SrPdCuGe2 (space group #119), at 16 GPa
functional: DFT-PBEsol
remark: without LO-TO splitting
maximum zone-center phonon frequency (no LO-TO splitting): 276 1/cm